Compound, Symmetry, Method, R at λ = 450 nm [%], R at λ = 550 nm [%], R at λ = 633 nm [%], R at λ = 650 nm [%]
tetragonal SrMg₂InGa, "I4mm, no. 107", DFT (r2SCAN), 41, 63, 68, 67
monoclinic Ba₃In₂, "C2/c, no. 15", DFT (r2SCAN), 39, 45, 48, 49
La2Pd2Au, P4/mbm, DFT (r2SCAN), 40, 46, 52, 54
monoclinic Ir₃Cu, "C2/m, no. 12", DFT (r2SCAN), 71, 73, 76, 77
tetragonal Ca₂Cu₃ZnP₄, "P4̄m2, no. 115", DFT (r2SCAN), 40, 37, 32, 32
tetragonal Ni₅Si₃, "I4cm, no. 108", DFT (r2SCAN), 44, 52, 55, 56
HfTaB3, Cmcm, DFT (r2SCAN), 48, 51, 53, 53
MgPdSi2, P21/m, DFT (r2SCAN), 48, 49, 47, 46
Pt2ZnIn, P4/mmm, DFT (r2SCAN), 47, 42, 50, 53
Hf3Cu8, Pnma, DFT (r2SCAN), 54, 57, 62, 62
YScIr, P-62m, DFT (r2SCAN), 47, 41, 50, 50
hexagonal BaRhZn, "P6̄m2, no. 187", DFT (r2SCAN), 48, 51, 50, 52
cubic LiMgPdSn, "F4̄3m, no. 216", DFT (r2SCAN), 45, 20, 17, 41
orthorhombic Y₂ScAu, "Imm2, no. 44", DFT (r2SCAN), 50, 51, 48, 51
orthorhombic AcMg₂Pt, "Cmcm, no. 63", DFT (r2SCAN), 58, 59, 57, 57
Ti2PdAu, P4/mmm, DFT (r2SCAN), 48, 49, 54, 55